Within DFT-PBEsol, Rh₅IrCe₂B₂ (I4/mmm, no. 139) (remark: doubtful) is found to have a density of states within about 0.2 eV of the Fermi level of 2.118 states/eV per atom.

SrBa₂S₃ (P3̄m1, no. 164) was studied in r2SCAN50, where its theoretical band gap equals 5.58 eV.

Within DFT-PBEsol, Sr3CaO4 (Cmmm) (remark: doubtful) is found to have a mean electron effective mass of 0.52 electron masses.

Within sX-LDA, ScSnBr5 (Immm) is found to have a theoretical smallest direct gap of 2.929 eV.

SnGe₁₂Si (R3m, no. 160) (pressurized to 2 GPa) was studied in DFT-PBEsol, where its theoretical band gap equals 0.00 eV.

Ru₃Si₂B₂ (Cmmm, no. 65) was studied in hybrid DFT (HSE06), where its lowest optical phonon at the zone centre (negative if imaginary) equals -110.1 cm⁻¹.

Li₃RhLa₄ (Pmm2, no. 25) was studied in PET-MAD-S 1.6 (machine-learned potential) (remark: doubtful: it relaxed to a cell whose proportions differ from the given one's by over 8%), where its shear modulus (Hill average) equals 6.54 GPa, its Young's modulus (Hill average) equals 18.33 GPa, its Poisson's ratio (Hill average) equals 0.401, its longitudinal speed of sound in a polycrystal equals 2.772 km/s, its transverse speed of sound in a polycrystal equals 1.126 km/s and its elastic Debye temperature equals 126.0 K.

VTlAgF₆ (F4̄3m, no. 216) was studied in PET-OMat-S (machine-learned potential), where its lowest optical phonon at the zone centre (negative if imaginary) equals 30.33 cm⁻¹.

Within rVV10, NiOF₃ (C2/m, no. 12) (-1.6% uniaxial strain parallel to [010]) is found to have a largest spin moment on one atom of 1.894 μB, an energy relative to the unstrained cell of 0.998 meV/atom and a uniaxial stress, positive in tension of -1.601 GPa.

Within hybrid DFT (HSE06), Gd2S3-type Y₂O₃ (pressurized to 10 GPa) is found to have a theoretical smallest direct gap of 4.213 eV. In the lab, Y2O3 (Ia-3) at ambient pressure shows a band gap of 5.6 eV (approximate).

Within MACE-MPA-0 (machine-learned potential), Ta₅Hf₂ (I4/mmm, no. 139) is found to have a lowest optical phonon at the zone centre (negative if imaginary) of 46.53 cm⁻¹.

Ge3SeTe2 (Pmmn) (+1% biaxial strain in the (100) plane) was studied in MACE-MPA-0 (machine-learned potential), where its volume equals 26.3 Å³ per atom.